DFT results

MEAM (force field) predicts that Mn$_2$Fe$_3$Ni$_2$ in C2/m (remark: not the ground state) has a min. optical phonon freq. at Γ (imag. as negative) of 111.4 cm-1.
PBEsol predicts that TiVO$_4$ in Pmma has a min. optical phonon freq. at Γ (imag. as negative) of -118.3 cm-1.